formula & space group & system & method & remark & result \\
\hline
SnSiGe$_{2}$ & P$\bar{4}$m2 & - & GFN1-xTB (tight binding) & without LO-TO splitting & maximum zone-center phonon frequency (no LO-TO splitting) 334 1/cm \\
tungsten molybdenum nitride W$_{4}$Mo$_{3}$N$_{7}$ & P$\bar{6}$m2 & P-6m2 order with 14% unlike pairs & DFT (PBE) & - & DOS within ~0.4 eV of E$_{F}$ 0.537 states/eV per atom \\
niobium molybdenum sulfide NbMo$_{3}$S$_{8}$ & Imm2 & +2.4% biaxial strain in the (010) plane & PBE+rVV10L & - & calculated bandgap 0.00 eV \\
ReTaS$_{2}$Se$_{2}$ & P3m1 & - & AM05 & doubtful: it includes the strain energy of another functional's geometry & formation energy from the elements -0.57 eV per atom \\